First-principles data

Within PBEsol, Ag3 Sn1 (Cmcm) is found to have a formation energy from the elements of 0.02 eV per atom. As measured, Ag3 Sn1 (ε, Pmmn) has a formation enthalpy of -16.7 kJ/mol (298 K, nominal composition Ag0.744Sn0.256, tin solution calorimetry).
The (0 0 1) surface of Pb1 S2 (Pnnm) (10.9 Å film) was studied in HSE06, where its ionisation energy equals 4.53 eV.
Within HSE06, barium-site zirconium (6-fold site) in Ba3 O8 V2 (R$\bar{3}$m) (8.33% Zr) (remark: doubtful: the cell's symmetry or starting geometry may have kept it from a lower structure) is found to have a computed width of the largest electronic gap close to E$_F$ of 4.238 eV, a computed HOMO-LUMO gap of 0.232 eV and a maximum atom-resolved spin moment of 0.231 Bohr magnetons. Experimentally, undoped Ba3 O8 V2 (rhombohedral, R-3m) has an optical gap of 4.0 eV (fundamental absorption boundary, optical absorption).
Gallium-site lithium (site 2 of 3) in Ba2 Ga4 In3 Sn1 (C222) (1 in 12) was studied in r2SCAN, where its cell parameter a equals 6.881 Å, its b-axis length equals 6.901 Å, its unit-cell parameter c equals 11.19 Å, its average of the 4 shortest interatomic distances from the doping site equals 2.835 Å and its per-atom volume change ΔV/V$_0$ equals 0.049 %.
Within r²SCAN+D3(BJ)-ATM, Be2Zn3SSe4 (I-4m2) is found to have a computed width of the largest electronic gap close to E$_F$ of 2.476 eV and a computed HOMO-LUMO gap of 2.476 eV.
Zinc-site mercury in chalcopyrite ZnSiAs$_2$ (1 in 16) was studied in SOGGA (remark: doubtful: it includes the strain energy of another functional's geometry), where its substitution energy equals 0.72 eV.
Lu2NbVO8 (C2) was studied in r2SCAN (remark: doubtful: it includes the strain energy of another functional's geometry), where its formation energy from the elements equals -3.36 eV per atom.
Within r²SCAN+rVV10, the (11-20) surface of CsFeGaF6 (P312) (8.1 Å film) is found to have a conduction band minimum below the vacuum level of 3.27 eV.